First-principles data

W_Hf in free-standing monolayer 1T-HfSe$_{2}$ / hybrid DFT (HSE06) (remark: a lower bound, as the guest's own compounds aren't counted; not checked against measurements) / formation energy of the neutral defect under Hf-rich conditions, with μ_W referenced to bcc W 4.37 eV / formation energy of the neutral defect under Se-rich conditions, with μ_W referenced to bcc W -0.28 eV
Na_W defect in a free-standing 2H-WS$_{2}$ monolayer / hybrid DFT (HSE06) (remark: a lower bound, as the guest's own compounds aren't counted; not checked against measurements) / formation energy of the neutral defect under W-rich conditions, with μ_Na referenced to bcc Na 5.82 eV / formation energy of the neutral defect under S-rich conditions, with μ_Na referenced to bcc Na 3.08 eV